Simulation summary

* FeTe2O5Br (P2_1/c): r2SCAN+D4 calculated energy gap 1.70 eV